Q: What does r²SCAN give for the substitutional Al-Cl pair (both on Mo sites) in Mo [Im-3m] (108 sites, pair separation 3.07 Å, site-to-site distance 2.73 Å, zero shared host neighbours)?
A: The relaxation volume difference ΔΩ_rel (pair minus sum of isolated defects) is 0.8 Å^3, the maximum host-atom displacement is 0.08 Å, the Bader charge on Al is 0.90 e, the d_min(Al-Mo) is 2.75 Å, the distance of the aluminum atom from its nominal lattice position is 0.01 Å and the Bader charge on Cl is -0.80 e.

Task: estimate the r²SCAN result for the complex formed by two interstitial carbon atoms in Co [Fm-3m] (supercell of 108 sites, d(C–C) = 2.68 Å, 2 host neighbors in common, CN(C–Co) = 6 each).
Answer: relaxation volume difference ΔΩ_rel (pair minus sum of isolated defects) 0.3 Å^3, maximum host-atom displacement 0.14 Å, Bader charge on C -0.93 e and d_min(C-Co) 1.83 Å